PBEsol ΔSCF on r2SCAN+rVV10 geometries predicts that a C atom (in C6H18N3Sn; bonded to 3 H and N; one of 6 alike) of the adsorbed product of the step Si-H* + Sn(NMe2)4 → Si-Sn(NMe2)3* + HNMe2 on (100)-oriented Si$_{0.5}$Ge$_{0.5}$ in the 2×1 dimer reconstruction with one chemisorbed H at every dimer atom (adsorption density 0.82 nm⁻²) (remark: not checked against measurements; one random arrangement of the alloy; the product may have lower forms) has a XPS chemical shift of C 1s relative to carbon bonded to 3 H and N in gaseous tetrakis(dimethylamino)tin of -1.14 eV.
HSE06 ΔSCF on r2SCAN+rVV10 geometries gives a C atom (bonded to 3 F and C; one of 2 alike) of intact adsorbed hexafluoroacetylacetone (enol) on fluorinated monoclinic HfO$_2$($\bar{1}$11) surface (18.3 F/nm²) (adsorption density 0.76 nm⁻²) (remark: not checked against measurements; the surface is metastable, as it has a lower form; a bond of the surface opens) a ΔBE(C 1s) relative to the C bonded to 3 F and C in gaseous hfacH, average of 2 such atoms of -0.22 eV.
PBEsol ΔSCF on r2SCAN+rVV10 geometries predicts that a C atom (in C4H13HfN2O; bonded to 3 H and N; one of 4 alike) of the adsorbed product of the step O-Hf(NMe2)3* + H2O → O-Hf(NMe2)2(OH)* + HNMe2 (earlier: Hf(NMe2)4 binds at O-H and loses NMe2 as HNMe2) on hydroxyl-covered monoclinic ZrO$_2$($\bar{1}$11) with a bridging OH density of 4.5 × 10¹⁴ cm⁻² (adsorption density 0.75 nm⁻²) (remark: not checked against measurements; the product may have lower forms) has a C 1s core-level shift (CLS) vs. C bonded to 3 H and N in gas-phase TDMAH, averaged over 8 such atoms of -0.87 eV.
HSE06 ΔSCF on r2SCAN+rVV10 geometries gives a C atom (in CH4Al; bonded to 3 H and Al) of reacted AlHMe2 (split into CH4AlCl (with Cl from the slab, on Cl) and CH3 (on Si)) on Si(100)-(2×1) with two Cl atoms per dimer, one at each end (adsorption density 0.85 nm⁻²) (remark: not checked against measurements; other products may be lower) a core-level C 1s binding-energy shift (relative to C bonded to 3 H and Al in gaseous AlHMe2) of -1.22 eV.
HSE06 ΔSCF on r2SCAN+rVV10 geometries predicts that a C atom (in a molecule with no bond to the surface; bonded to 3 H and C; one of 3 alike) of intact adsorbed AsEt3 on silanol-terminated SiO$_2$ (α-cristobalite, (101) face) with 4.9 single ≡Si–OH sites per nm² (adsorption density 0.61 nm⁻²) (remark: not checked against measurements) has a core-level C 1s binding-energy shift (relative to C bonded to 3 H and C in gaseous AsEt3) of -0.33 eV.
r2SCAN ΔSCF on r2SCAN+rVV10 geometries gives a C atom (in C6H18HfN3; bonded to 3 H and N; one of 6 alike) of the adsorbed product of the step N-H* + Hf(NMe2)4 → N-Hf(NMe2)3* + HNMe2 on β-Si$_3$N$_4$ (10$\bar{1}$0) with surface densities of 4.5 nm⁻² for NH$_2$ and 4.5 nm⁻² for NH (adsorption density 0.76 nm⁻²) (remark: not checked against measurements; the product may have lower forms) a C 1s core-level shift (CLS) vs. C bonded to 3 H and N in gas-phase TDMAH, averaged over 8 such atoms of -1.46 eV, a C 1s ΔE$_i$, initial-state part, relative to C bonded to 3 H and N in gaseous Hf(NMe2)4, averaged over 8 such atoms of -0.46 eV and a C 1s CLS final-state contribution (ref. C bonded to 3 H and N, gaseous Hf(NMe2)4, mean over 8 such atoms) of -1.00 eV.
r2SCAN ΔSCF on r2SCAN+rVV10 geometries predicts that a C atom (in C11H10Co2O5; bonded to 2 C and 2 Co) of the adsorbed product of the step CCTBA → CO* + C11H10Co2O5* (CCTBA dissociates at its Co-C bond) on adsorbate-free Co(0001) (adsorption density 1.19 nm⁻²) (remark: not checked against measurements; the product may have lower forms) has a core-level C 1s binding-energy shift (relative to C bonded to 2 C and 2 Co in gaseous CCTBA, after adding the adsorbate-free surface's work function) of -1.67 eV, an initial-state part of the C 1s shift (relative to C bonded to 2 C and 2 Co in gaseous CCTBA, after adding the adsorbate-free surface's work function) of 0.42 eV and a final-state (screening) part of the C 1s shift (relative to C bonded to 2 C and 2 Co in gaseous CCTBA, after adding the adsorbate-free surface's work function) of -2.09 eV.
HSE06 ΔSCF on r2SCAN+rVV10 geometries predicts that a C atom (bonded to H, 2 C and Ru; C-C 1.42 to 1.52 Å, C-Ru 2.23 Å; one of 2 alike) of intact adsorbed RuCp2 on clean GaN(10$\bar{1}$0) slab (adsorption density 1.01 nm⁻²) (remark: not checked against measurements; partly dissociated, with a bond stretched by over 18%) has a core-level C 1s binding-energy shift (relative to C bonded to H, 2 C and Ru in gaseous RuCp2) of -1.32 eV.
PBEsol ΔSCF on r2SCAN+rVV10 geometries predicts that a C atom (bonded to H and 2 C; one of 3 alike) of intact adsorbed pyridine on amorphous Al$_2$O$_3$ surface at a coverage of 7.2 F atoms per nm² (adsorption density 0.90 nm⁻²) (remark: not checked against measurements; one small patch, and a learned potential made the glass; the surface is metastable, as it has a lower form) has a ΔBE(C 1s) relative to C bonded to H and 2 C in gas-phase pyridine, 3-atom average of 1.18 eV.
PBEsol ΔSCF on r2SCAN+rVV10 geometries predicts that a C atom (in C6H14N; bonded to 3 H and C; one of 4 alike) of the adsorbed product of the step SiH3(NiPr2) → SiH3* + NiPr2* on bare rutile TiO2(110) (coverage 0.87 per nm²) (remark: not checked against measurements; the product may have lower forms) has a C 1s core-electron binding energy shift (ΔCEBE) relative to C bound to 3 H and C in an isolated SiH$_3$(NiPr$_2$) molecule of -0.41 eV.
r2SCAN ΔSCF gives interstitial Fe in 4H-SiC (P63mc) (4H polytype, charge +2, atom: C with 4 Si at 1.92 to 1.95 Å and 1 Fe at 2.18 Å, 2.2 Å from the defect) (remark: such values missed their lab check) a C 1s BE shift referenced to the same crystallographic site in the pristine host of 1.46 eV, a C 1s XPS chemical shift vs. the mean of all carbon sites in the defect-free crystal of 1.48 eV, an initial-state term of ΔE$_B$(C 1s) (defective minus perfect crystal, same site) of 1.66 eV and a ΔE$_B$(C 1s) due to final-state effects (vs. the same site in the pristine host) of -0.20 eV.
PBEsol ΔSCF on r2SCAN+rVV10 geometries predicts that a C atom (bonded to 3 H and N; one of 8 alike) of intact adsorbed Hf(NMe2)4 on (2×2)-O/Ru(0001) (0.25 ML, hcp hollow) (adsorption density 0.99 nm⁻²) (remark: not checked against measurements) has a core-level C 1s binding-energy shift (relative to C bonded to 3 H and N in gaseous Hf(NMe2)4, a mean over 8 such atoms, after adding the adsorbate-free surface's work function) of -0.67 eV.
PBEsol ΔSCF on r2SCAN+rVV10 geometries predicts that a C atom (in C3NiO3; bonded to O and Ni, and to Pt of the surface; one of 2 alike) of the adsorbed product of the step Ni(CO)4 → Ni(CO)3* + CO* on bare Pt(111) (coverage 0.94 per nm²) (remark: not checked against measurements; the program warned about the relaxation's electronic state; the product may have lower forms) has a C 1s BE shift (adsorbate-free surface WF added, ref. C bound to O and Ni in Ni(CO)$_4$ gas) of -2.16 eV.
r2SCAN ΔSCF on r2SCAN+rVV10 geometries predicts that a C atom (in C2H6N; bonded to 3 H and N; one of 2 alike) of the adsorbed product of the step Hf(NMe2)4 → Hf(NMe2)3* + NMe2* on adsorbate-free Mo(110) (adsorption density 0.89 nm⁻²) (remark: not checked against measurements; the product may have lower forms) has a core-level C 1s binding-energy shift (relative to C bonded to 3 H and N in gaseous Hf(NMe2)4, a mean over 8 such atoms, after adding the adsorbate-free surface's work function) of -0.83 eV, an initial-state part of the C 1s shift (relative to C bonded to 3 H and N in gaseous Hf(NMe2)4, a mean over 8 such atoms, after adding the adsorbate-free surface's work function) of 1.61 eV and a final-state (screening) part of the C 1s shift (relative to C bonded to 3 H and N in gaseous Hf(NMe2)4, a mean over 8 such atoms, after adding the adsorbate-free surface's work function) of -2.44 eV.
PBEsol ΔSCF on HSE06 geometries gives a C atom (bonded to 2 H at 1.08 to 1.10 Å and 2 Si at 1.94 to 1.98 Å; bonded to the added H; 0.7 Å into the amorphous SiO2 from the interface at the Si face (0001) of 4H-SiC) at interstitial H (charge 0; spin moment 1 μB; 1.1 Å into the amorphous SiO2 from the interface at the Si face (0001) of 4H-SiC) in a stack of nitrided SiO$_2$ layer on the basal faces of 4H-SiC (remark: atoms' shifts narrowly missed their lab check; one small model of the interface; the mean of any spin-split line) a C 1s BE shift vs. the same atom without the defect of -0.36 eV.
r2SCAN ΔSCF on r2SCAN+rVV10 geometries gives a C atom (in C2H6Al; bonded to 3 H and Al; C-Al 2.02 Å) of reacted AlMe3 (split into C2H6Al (on O) and CH3 (on Zn)) on (0001) face of wurtzite-structure ZnO after hydroxylation, carrying 5.6 OH bridges per nm² (adsorption density 0.92 nm⁻²) (remark: not checked against measurements; the slab has an unscreened polarization field; other products may be lower) a C 1s XPS chemical shift vs. gas-phase Al(CH3)3 (its C bonded to 3 H and Al) of -2.79 eV, a C 1s core-electron binding-energy shift excluding final-state relaxation, relative to C coordinated by 3 H and Al in gas-phase AlMe₃ of -1.23 eV and a final-state relaxation contribution to the C 1s BE shift with respect to the C atom bonded to 3 H and Al in the gas-phase trimethylaluminium molecule of -1.56 eV.